| Compound | Symmetry | Method | Remark | Result |
|---|---|---|---|---|
| titanium nitride (100)/RbSmS$_{2}$(0001) | - | r2SCAN+rVV10 | - | shortest distance across 3.30 Å; interface dipole 0.809 eV |
| tungsten(110) on zirconia(111) (baddeleyite type) | - | r2SCAN+rVV10 | - | spacing 1.54 Å |
| calcium monosilicide–SiGe(100) interface | - | r²SCAN | - | interface energy 0.458 J/m² |
| TiOCl (2L) | - | r2SCAN+rVV10 | this method failed a lab check: normal stiffness | normal stiffness 41.1 GPa/nm |
| SmSI(0001)/indium monoselenide (0001) (P-6m2) heterojunction | - | r2SCAN+rVV10 with HSE06 band edges | 4f levels left out | valence offset (film less substrate) -1.06 eV; conduction offset (film less substrate) 1.01 eV |
| hexagonal niobium nitride (10-10)/cubic germanium telluride (100) interface | - | r2SCAN+rVV10 with HSE06 band edges | this method failed a lab check: a barrier's change between two metals on one substrate | electron barrier 0.653 eV; hole barrier -0.371 eV |
| hafnium trisulfide (001)/aluminum antimonide (110) | - | r2SCAN+rVV10 | - | work of separation 0.373 J/m²; shortest distance across 2.29 Å; interface dipole 0.697 eV |
| ruthenium aluminide (110) on rhombohedral perovskite-structured lanthanum aluminate (11−20) | - | r2SCAN+rVV10 with HSE06 band edges | - | electron barrier 1.51 eV |
| 1L antimonene/tantalum(110) | - | r2SCAN+rVV10 | - | unrelaxed work of separation 1.72 J/m²; spacing 2.53 Å; work function of the contact 4.94 eV; change of vacuum level on adding the sheet -0.620 eV |
| melilite-type Ba$_{2}$ZnGe$_{2}$O$_{7}$ | - | r²SCAN | - | shear modulus 36 GPa; Young's modulus 94 GPa |
| barium orthostannate (001)/magnesium oxide (100) | - | r2SCAN+rVV10 | - | work of separation 0.740 J/m²; shortest distance across 2.16 Å; interface dipole -1.74 eV |
| La$_{3}$TaO$_{7}$(110)/sodium lutetium sulfide (0001) heterojunction | - | r2SCAN+rVV10 with HSE06 band edges | - | valence offset (film less substrate) -0.321 eV; conduction offset (film less substrate) 1.36 eV |
| dititanium oxide (01-11)/ruthenium(10-10) | - | r2SCAN+rVV10 | - | work of separation 4.99 J/m²; shortest distance across 2.37 Å; contact potential -1.26 eV |
| lithium hydride (100)/germanium(100) heterojunction, fit 2 | - | r2SCAN+rVV10 with HSE06 band edges | - | valence offset (film less substrate) -1.77 eV; conduction offset (film less substrate) 1.52 eV |
| Na7Al3O8 | P-1 | r²SCAN | - | formation energy -2.37 eV/atom |
| Sr3Al2Sn2 | Immm | r²SCAN | - | density 4.12 g/cm³; energy above competing phases -22 meV/atom; cohesive energy 3.34 eV/atom; states at Fermi level 0.28 per eV per atom |